Calculated properties

Within DFT (r2SCAN), tetragonal WMoO6 [P4/mmm] is found to have an a-axis length of 3.801 Å, a c-axis lattice parameter of 7.602 Å, a calculated density of 5.682 g/cm3 and a mean NN distance of 1.899 Å.
Within DFT (PBEsol), a two-dimensional crystal of MgCdCl4 (uniaxially strained in-plane by +1%, normal to a shortest lattice vector) is found to have an a-axis length of 3.691 Å, a lattice parameter b of 6.508 Å, a mean NN distance of 2.533 Å, a geometric thickness (center to center of the outermost atoms) of 2.837 Å, a shortest Cl–X distance (X in the first shell) of 2.518 Å and a longest center-to-vertex distance in the Cl coordination polyhedron of 2.636 Å.
monoclinic Y2GeSiO7 [Cm] (ε_[001] = -1%, uniaxial) was studied in DFT (PBE), where its a-axis length equals 6.998 Å, its lattice parameter b equals 9.190 Å, its c-axis lattice parameter equals 4.845 Å, its calculated density equals 4.258 g/cm3, its mean NN distance equals 1.794 Å and its shortest Si–X distance (X in the first shell) equals 1.644 Å.
GaAl4P5 [R3m] (+3% biaxial strain in the (0001) plane) was studied in DFT (PBEsol), where its a-axis length equals 3.980 Å, its c-axis lattice parameter equals 46.59 Å, its calculated density equals 2.591 g/cm3, its mean NN distance equals 2.370 Å, its shortest Al–X distance (X in the first shell) equals 2.367 Å and its longest center-to-vertex distance in the Al coordination polyhedron equals 2.413 Å.
trigonal Li5In4 [P-3m1] was studied in DFT (r2SCAN), where its a-axis length equals 4.744 Å, its c-axis lattice parameter equals 8.846 Å, its calculated density equals 4.757 g/cm3, its mean NN distance equals 2.879 Å, its shortest In–X distance (X in the first shell) equals 2.842 Å and its longest center-to-vertex distance in the In coordination polyhedron equals 3.504 Å.
orthorhombic AuCuCd2Pb2 [F222] (ε_[001] = -1.5%, uniaxial) was studied in DFT (PBE), where its a-axis length equals 5.396 Å, its lattice parameter b equals 10.18 Å, its c-axis lattice parameter equals 10.07 Å, its calculated density equals 10.81 g/cm3, its mean NN distance equals 2.907 Å and its shortest Pb–X distance (X in the first shell) equals 3.016 Å.
Within PBE+U, monoclinic GdNiGeSi2 [P2/m] is found to have an a-axis length of 4.054 Å, a lattice parameter b of 4.001 Å, a c-axis lattice parameter of 10.83 Å and a β (conventional cell) of 100.8 degrees.
Within DFT (PBEsol), trigonal Ba3SiS [P3m1] (under an applied pressure of 2 GPa) is found to have an a-axis length of 4.934 Å, a calculated density of 4.580 g/cm3 and a mean NN distance of 3.165 Å.